Calculated properties

hydroxylated m-HfO2(-111) with 2.3 terminal and 2.3 bridging OH groups per nm², band of the antisymmetric Hf-O stretch of O bonded to three Hf and Mo (mixed with the Mo-O stretch of O bonded to three Hf and Mo; the highest in wavenumber of 3 such; one mode per cell) at the reacting site after the step O-MoF5* + H2O → O-MoF4(OH)* + HF (earlier: MoF6 binds at O-H and loses F as HF), simulation cell of 1.3 nm² by r2SCAN+rVV10 (remark: other bonds also changed, which the equation doesn't show; the product may have lower forms; less sure, as it couples to atoms that were held) => share of the named motion in the band 56 %
β-Si3N4(10-10) surface terminated with 4.5 NH2 and 4.5 NH per nm², band of the symmetric N-H stretch of hydrogen-bonded NH2 bonded to Si (2 modes per cell) at the reacting site before the step N-H* + SiMe3(NMe2) → N-SiMe3* + HNMe2, simulation cell of 1.3 nm² by r2SCAN+rVV10 (remark: not checked against measurements) => infrared intensity (per cell, field normal to the surface) 4.9 km/mol
reaction Si2H6* → 2 SiH3* on Si-terminated tetragonal WSi2(112) precovered with 9.6 CO per nm², A = 1.24 nm² by harmonic transition-state theory on r2SCAN+rVV10//rev-vdW-DF2 (remark: the same calculation in rev-vdW-DF2 missed its lab check on clean surfaces' barriers; the surface itself rearranges; the layer rearranges into a lower form than its reference; an adsorbed state may be short-lived; the layer has a lower arrangement that the search missed; the saddle has no imaginary mode on a rigid slab; counts from the reactant's rearranged layer; the top may be too high, as its layer is in a higher form than the reactant's; the search may have missed a lower arrangement of the layer; may include a further rebuilding of the surface; the layer is metastable; DFT didn't follow the whole path) => log10 of the forward rate constant in s⁻¹ (200 °C) -9.1, log10 of the forward rate constant in s⁻¹ (300 °C) -5.7, log10 of the forward rate constant in s⁻¹ (400 °C) -3.2
oxidation by H2O2(aq) combined with F⁻ of the germanium-silicon bond in the GeH2(OH)-SiH3 cluster used to model SiGe, nonconcerted oxidation, 3 additional explicit H₂O, 1 M preformed etchant complex by ωB97M-V/SMD//B3LYP-D4 (remark: this method missed its lab check; ωB97M-V's barriers for Ge and SiGe are far above those from measured etch rates) => Gibbs energy barrier at 25 °C (largest rise from the reactants or any minimum reached first) 81.7 kJ/mol, log10 of the Eyring rate per bond in s⁻¹ (25 °C, 1 mol/L of preassociated etchant) -1.5